DFT results

| crystal | case | method | remark | Si-Br distance at the transition state (a bond that the reaction forms) [Å] | H-Br distance at the transition state (a bond that the reaction forms) [Å] | Br-Br distance at the transition state (a bond that the reaction breaks) [Å] | Si-H distance at the transition state (a bond that the reaction breaks) [Å] | lower bound on the transition state's imaginary frequency [cm-1] |
|---|---|---|---|---|---|---|---|---|
| Si(111) covered by 1 ML H (one per top Si atom) | etch step (*Si)3SiH + Br2(g) → (*Si)3SiBr + HBr(g) (Br2 replacing H), 1.15 nm² cell | r2SCAN+rVV10 | other bonds change too; the saddle covers only part of the step | 3.65 | 3.04 | 2.72 | 1.49 | 335 |